First-principles data

Task: estimate the r2SCAN+rVV10 result for Hg2TeBr6 in P1, no. 1.
Answer: average volume per atom 32.3 Å³ per atom

Q: What does DFT (r2SCAN) give for LiCuBF6 in C2/m, no. 12 (remark: the magnetic order is undecided)?
A: The net spin moment is 0.11 μB per atom.

Q: What does r2SCAN+rVV10 give for NbRb4SbCl12 in P4/mmm, no. 123?
A: The volumetric mass density is 3.18 g/cm3, the signed distance to the hull of all other phases (positive above) is 3 meV per atom and the cohesive energy (E_coh) is 3.43 eV/atom.

Task: estimate the PET-MAD result for the tantalum beryllium boride TaBeB2 in Pnma, no. 62 (temperature: 1600).
Answer: mean α_L (300–1600 K) from uMLIP molecular dynamics 10.3 ppm/°C and thermal expansion anisotropy (max − min over the cell axes) from 300 K to 1600 K in MD with a universal interatomic potential 4.1 ppm/°C

Task: estimate the r2SCAN+rVV10 result for CaUO3 in Pnma.
Answer: net spin moment 0.40 μB per atom

Q: What does r2SCAN+U give for the magnesium cobalt tungsten oxide Mg2CoWO6 in R3, no. 146?
A: The average volume per atom is 10.6 Å³ per atom.

Q: What does DFT (r2SCAN) give for the bismuth copper oxide BiCu2O4 in I41/a, no. 88?
A: The maximum local magnetic moment is 0.55 μ_B and the saturation magnetization is 0.00 T.

Q: What does r2SCAN+rVV10 give for the potassium copper sulfide KCuS in R32, no. 155?
A: The volumetric mass density is 2.98 g/cm3, the signed distance to the hull of all other phases (positive above) is 48 meV per atom and the cohesive energy (E_coh) is 3.52 eV/atom.

Q: What does DFT (r2SCAN) give for the vanadium manganese antimonide VMnSb2 in P-3m1, no. 164?
A: The volumetric mass density is 6.83 g/cm3 and the D(E_F) is 0.54 per eV per atom.

Q: What does DFT (r2SCAN) give for MgCd in Pmma?
A: The net spin moment is 0.00 μB per atom.

Q: What does DFT (r2SCAN) give for CrSO4Cl in P4/nmm, no. 129?
A: The calculated band gap is 1.64 eV.

Q: What does r2SCAN+rVV10 give for sulphotsumoite (Bi3Te2S)?
A: The calculated band gap is 0.00 eV.

Task: estimate the hybrid DFT (HSE06) result for LuAgTe2 in P-3m1.
Answer: calculated band gap 1.29 eV

Q: What does hybrid DFT (HSE06) give for the calcium gold iodide CaAuI in P4/nmm, no. 129?
A: The calculated band gap is 0.00 eV.

Task: estimate the DFT (PBE) result for UFeNiRh4 intermetallic in P4/mmm, no. 123.
Answer: volumetric mass density 11.61 g/cm3, signed distance to the hull of all other phases (positive above) 266 meV per atom, cohesive energy (E_coh) 5.69 eV/atom and D(E_F) 0.87 per eV per atom

Task: estimate the r2SCAN+U result for the strontium cobalt platinum oxide SrCo2PtO6 in P312, no. 149.
Answer: average volume per atom 12.9 Å³ per atom

Q: What does DFT (r2SCAN) give for KB2F7 in Pa-3?
A: The average volume per atom is 13.1 Å³ per atom.

Task: estimate the hybrid DFT (HSE06) result for the sodium tungsten technetium oxide Na2WTcO6 in C2/m, no. 12.
Answer: maximum local magnetic moment 1.59 μ_B, saturation magnetization 0.00 T and magnetic energy difference ΔE = E_other − E_FM (lowest-energy other order) -121 meV per magnetic atom

Task: estimate the hybrid DFT (HSE06) result for K2NiP2 in Cmcm.
Answer: calculated band gap 1.81 eV

Q: What does DFT (PBE) give for LaFe2O3N in P6322?
A: The volumetric mass density is 5.22 g/cm3, the signed distance to the hull of all other phases (positive above) is 232 meV per atom and the cohesive energy (E_coh) is 5.62 eV/atom.

Task: estimate the DFT (r2SCAN) result for Zr2Pt2In in P42/mnm.
Answer: volumetric mass density 11.76 g/cm3, cohesive energy (E_coh) 6.09 eV/atom and D(E_F) 0.53 per eV per atom

Task: estimate the r2SCAN+U fit to orders result for FeNi2SbO6 in R3, no. 146 (transition: Curie).
Answer: mean-field T_C from exchange constants fitted to the energies of magnetic configurations 251 K

Q: What does DFT (r2SCAN) give for Ti4WMoGa2 intermetallic in P4/mmm, no. 123?
A: The net spin moment is 0.00 μB per atom.

Q: What does r2SCAN+rVV10 give for the zinc beryllium molybdenum nitride ZnBe2MoN4 in Pmn21, no. 31?
A: The formation energy is -0.74 eV/atom.

Q: What does DFT (r2SCAN) give for the nickel beryllium silicide Ni6BeSi2 in P-62m, no. 189 (no spin)?
A: The volumetric mass density is 7.57 g/cm3, the cohesive energy (E_coh) is 4.99 eV/atom and the D(E_F) is 0.65 per eV per atom.

Task: estimate the DFT (r2SCAN) result for BaMgF4 in Cmc21.
Answer: optical dielectric constant 2.23, lowest optical phonon frequency at Γ 55 cm⁻¹ and maximum zone-center phonon frequency with LO-TO splitting 569 cm⁻¹

Task: estimate the DD-r2SCANH with spin-orbit coupling result for CsAs4O6Cl in R-3m.
Answer: DD-r²SCANH E_g(min. direct) − E_g(fundamental) 0.09 eV

Task: estimate the r2SCAN+U result for Mo2Co2NaO10H3 in C2/m, no. 12.
Answer: maximum spin polarization of the current over all directions 0.0 %, maximal altermagnetic spin-splitting energy 0.00 eV, average AM spin splitting 0.000 eV and energy gain of the most stable altermagnetic configuration over the lowest non-altermagnetic one -0.9 meV per magnetic atom

Task: estimate the hybrid DFT (HSE06) result for Li2IBr in I-42d.
Answer: calculated band gap 5.50 eV

Q: What does r2SCAN+rVV10 give for Re2OBr4Cl2 in C2/m?
A: The volumetric mass density is 6.02 g/cm3 and the cohesive energy (E_coh) is 3.72 eV/atom.

Task: estimate the DFT (r2SCAN) result for EuIrGaSn intermetallic in Amm2, no. 38.
Answer: maximum local magnetic moment 6.77 μ_B, saturation magnetization 0.93 T, absolute DOS spin polarization at E_F 37 % and magnetic energy difference ΔE = E_other − E_FM (lowest-energy other order) 9 meV per magnetic atom

Q: What does DFT (PBE) give for Sr3SbO in Pm-3m, no. 221?
A: The volumetric mass density is 4.91 g/cm3, the signed distance to the hull of all other phases (positive above) is 128 meV per atom, the cohesive energy (E_coh) is 3.65 eV/atom and the D(E_F) is 0.58 per eV per atom.